First-principles data

Task: estimate the rSCAN result for tetragonal Mg-Y-Ag compound MgY2Ag in P4mm (remark: doubtful: it includes the strain energy of another functional's geometry).
Answer: total energy with respect to the P4/mmm structure 105.0 meV atom⁻¹

Q: What does BLYP+SOC give for orthorhombic V-Cu compound VCu3 in Pmmn (remark: doubtful: it includes the strain energy of another functional's geometry)?
A: The total energy with respect to the P4/mmm structure is 97.47 meV atom⁻¹.

Task: estimate the RPA@r2SCAN result for hexagonal Cr-Co compound CrCo in P-6m2.
Answer: total energy with respect to the P4/mmm structure 75.62 meV atom⁻¹

Task: estimate the PET-OMat-S (machine-learned potential) result for rhombohedral Th-Pb compound ThPb in R-3m.
Answer: total energy with respect to the P4/mmm structure 119.4 meV atom⁻¹

Q: What does LAK give for L10 CoNi in P4/mmm (optimized from a Cmmm geometry) (remark: doubtful: it includes the strain energy of another functional's geometry)?
A: The total energy with respect to the P4/mmm structure is -0.25 meV atom⁻¹.

Q: What does PET-MAD-S 1.6 (machine-learned potential) give for rhombohedral Au-Sn compound AuSn in R-3m (remark: doubtful)?
A: The total energy with respect to the P4/mmm structure is -109.1 meV atom⁻¹.

Task: estimate the vdW-DF-cx result for monoclinic Ag-Cu compound Ag7Cu in C2/m (remark: doubtful: it includes the strain energy of another functional's geometry).
Answer: total energy with respect to the P4/mmm structure 11.76 meV atom⁻¹

Q: What does DFT-LDA give for tetragonal Ba2SnTiO6 (barium tin titanium oxide) in P4/mmm (Pmm2 starting configuration)?
A: The total energy with respect to the P4/mmm structure is 0.00 meV atom⁻¹.

Task: estimate the DFT-LDA result for V6MoFe in Cmmm (remark: doubtful: it includes the strain energy of another functional's geometry).
Answer: total energy with respect to the P4/mmm structure -3.07 meV atom⁻¹

Task: estimate the TPSS result for cubic Li-Bi compound LiBi in Pm-3m (remark: doubtful).
Answer: total energy with respect to the P4/mmm structure 5.87 meV atom⁻¹

Q: What does PET-OMat-S (machine-learned potential) give for hexagonal LaSb (lanthanum antimonide) in P63/mmc?
A: The total energy with respect to the P4/mmm structure is -103.6 meV atom⁻¹.